Simulation summary

In5AlP2As3Sb (space group Pm) by DFT-r2SCAN => shear modulus (Hill average) 31.51 GPa, Young's modulus (Hill average) 80.56 GPa, energy of mixing from In6P2As3Sb and Al6P2As3Sb in the Pmm2 structure 7.390 meV/atom, Poisson's ratio (Hill average) 0.278, Vickers hardness (empirical estimate) 4.757 GPa, longitudinal speed of sound in a polycrystal 4.492 km/s